We ran PBEsol on Ca3In [Fm-3m] (+1.5% biaxial strain in the (111) plane) and found that its electronic density of states near the Fermi level (within about 0.2 eV) is 0.686 states/eV per atom, its mean Fermi speed is 4.206 10⁵ m/s, its energy relative to the unstrained structure is 2.984 meV/atom and its mean in-plane normal stress in the tension-positive convention is 0.972 GPa.